* Hg6 S1 Se4 Te1 [Cm]: GGA-PBEsol formation energy -0.19 eV per atom
* Cl1 N3 Sn1 [P21/m]: GGA-PBEsol formation energy -0.04 eV per atom
* TaMo2 [Cmcm]: OFR2 formation energy -0.16 eV per atom
* MgRu2Al3 [P4/mmm]: MACE-MPA-0 (machine-learned potential) formation energy -0.50 eV per atom
* Ag1 W5 [Cmmm]: optB88-vdW formation energy 0.44 eV per atom
* Cs2 Mg1 Pb1 Se4 [I-42m]: SevenNet-l3i5 (machine-learned potential) formation energy -0.87 eV per atom
* Ba1 Ge1 Sr1 [F-43m]: GGA-PBEsol formation energy -0.48 eV per atom
* Ge1 Pd1 Zr2 [P4/mmm]: GGA-PBEsol formation energy -0.63 eV per atom
* Mg2TaPt3 [P4/mmm]: r²SCAN+SOC formation energy -0.79 eV per atom
* BaMg2AgSi [I4mm]: HSE formation energy -0.30 eV per atom